Computed values

Task: estimate the r2SCAN-D4//ωB97X-D3(BJ) result for the gas-phase dissociative ionization e⁻ + BMe(NMe3) → B(NMe3) + CH3⁺ + 2 e⁻ (remark: not checked against measurements).
Answer: thermochemical threshold energy at 0 K 13.44 eV

Task: estimate the r2SCAN-D4//ωB97X-D3(BJ) result for the gas-phase dissociative ionization e⁻ + Rh(dmae) → Rh⁺ + dmae + 2 e⁻ (dmae: 2-dimethylaminoethoxo) (remark: not checked against measurements; a ground state's spin is unsure; an atom's spin-orbit lowering may be too small).
Answer: thermochemical threshold energy at 0 K 10.77 eV

Task: estimate the CCSD(T)//ωB97X-D3(BJ) result for gas-phase dissociative attachment (e + C2F3I → CF2 + CFI⁻) (parent molecule: trifluoroiodoethylene) (remark: not checked against measurements).
Answer: thermochemical threshold energy at 0 K 2.11 eV

Task: estimate the ωB97M-V//ωB97X-D3(BJ) result for the gas-phase dissociative ionization e⁻ + Al(EtCp)Me2 → AlMe2 + EtCp⁺ + 2 e⁻ (remark: not checked against measurements; a ground state's spin is unsure).
Answer: thermochemical threshold energy at 0 K 11.41 eV

Task: estimate the ωB97M-V//ωB97X-D3(BJ) result for the dissociative attachment process e + SnH2Cl2 → H + SnHCl2⁻ in the gas phase (remark: not checked against measurements).
Answer: thermochemical threshold energy at 0 K -0.21 eV

Task: estimate the r2SCAN-D4//ωB97X-D3(BJ) result for the gas-phase ion-pair formation e⁻ + HfH(iPr)3 → HfH(iPr)2⁺ (rearranged) + iPr⁻ + e⁻ (remark: not checked against measurements).
Answer: thermochemical threshold energy at 0 K 8.65 eV

Q: What does PBE0-D3(BJ)//ωB97X-D3(BJ) give for dissociative electron attachment to gas-phase SiH3(NSi2H6) yielding H⁻ and SiH2(NSi2H6) (remark: not checked against measurements)?
A: The thermochemical threshold energy at 0 K is 3.09 eV.

Q: What does B2GP-PLYP-D3(BJ)//ωB97X-D3(BJ) give for gas-phase dissociative attachment (e + TiCl3(NC4H8) → NC4H8 + TiCl3⁻) (ligand: pyrrolidino) (remark: not checked against measurements)?
A: The thermochemical threshold energy at 0 K is 1.43 eV.